Simulation summary

At the DFT-r2SCAN level, AlCu (Pm-3m) shows a DOS near EF (about ±0.2 eV) of 0.287 states/eV per atom and an energy relative to the C2/m phase of 70.53 meV atom⁻¹.
At the DFT-PBE level, TaSbO5 (I4mm) (remark: doubtful) shows a directionally averaged hole effective mass (harmonic mean) of 1.542 m_e.